DFT results

r2SCAN+rVV10 run on GaF3(01-12) surface at its five-coordinated site, reaction Ga(C2H5)* + F* + C2H6(g) → Ga(C2H5)2* + HF(g) at a top Ga atom (originally bonded to 5 F), cell area 2.01 nm² (remark: not checked against measurements; a state may be metastable) finished: reaction energy of the ligand's uptake = 2.31 eV
HSE06-D3(BJ)//r2SCAN+rVV10 run on ZrF4 (amorphous), reaction ZrH2* + F* + H2(g) → ZrH3* + HF(g) at a top Zr atom (originally bonded to 6 F), cell area 1.39 nm² (remark: not checked against measurements; one site of one small amorphous model) finished: reaction energy of the ligand's uptake = 1.64 eV
r2SCAN+rVV10 run on α-AlF3 (01-12) surface with one additional AlF3 unit on it, reaction Al(CF3COO)2* + F* + CF3COOH(g) → Al(CF3COO)3* + HF(g) at the added Al atom (originally bonded to 5 F), cell area 1.92 nm² (remark: not checked against measurements; a state may be metastable) finished: reaction energy of the ligand's uptake = 0.03 eV
rev-vdW-DF2//r2SCAN+rVV10 run on Cl-covered GaN(0001) having three Cl atoms for each four uppermost Ga, reaction Ga(CH3)* + Cl* + CH4(g) → Ga(CH3)2* + HCl(g) at a top Ga atom (originally bonded to 3 N and 2 Cl), cell area 1.05 nm² (remark: not checked against measurements; a state may be metastable; the polar slab has an unscreened field) finished: reaction energy of the ligand's uptake = 3.93 eV
ωB97M-V//r2SCAN+rVV10 run on fluorinated m-HfO2(-111) with 18.3 F/nm², reaction Hf(OCH3)3* + F* + Si(CH3)3(OCH3)(g) → Hf(OCH3)4* + SiF(CH3)3(g) at a top Hf atom (originally bonded to 6 F; already out on the surface, 6.3 Å from its lattice site), rebuilt surface geometry, in-plane cell area 1.31 nm² (remark: not checked against measurements; includes a rearrangement of the surface; the surface has many rebuilt forms, and lower ones may exist; the surface is metastable, as it has a lower form) finished: reaction energy of the ligand's uptake = -0.34 eV
HSE06-D3(BJ)//r2SCAN+rVV10 run on HfF4(-111), reaction HfH2* + F* + SiH4(g) → HfH3* + SiH3F(g) at a top Hf atom (originally bonded to 6 F), 1.78 nm² cell (remark: not checked against measurements) finished: reaction energy of the ligand's uptake = 0.79 eV
RPBE//r2SCAN+rVV10 run on YF3(010) with one added YF3 unit, reaction Y* + F* + Hhfac(g) → Y(hfac)* + HF(g) at the added Y atom (originally bonded to 6 F), 1.66 nm² cell (remark: not checked against measurements) finished: reaction energy of the ligand's uptake = -0.02 eV
ωB97M-V//r2SCAN+rVV10 run on ScF3(100) surface at its five-coordinated site, reaction Sc(CF3COO)2* + F* + CF3COOH(g) → Sc(CF3COO)3* + HF(g) at a top Sc atom (originally bonded to 5 F), cell area 1.62 nm² (remark: not checked against measurements; a state may be metastable; includes a rearrangement of the surface) finished: reaction energy of the ligand's uptake = -0.16 eV
HSE06-D3(BJ)//r2SCAN+rVV10 run on (110)-oriented CuCl surface, reaction Cu* + Cl* + H(Me2amd)(g) → Cu(Me2amd)* + HCl(g) (Me2amd = N,N'-dimethylacetamidinate) at a top Cu atom (originally bonded to 3 Cl), cell area 1.60 nm² (remark: not checked against measurements; the whole slab distorted, so it may not be the real surface) finished: reaction energy of the ligand's uptake = 0.28 eV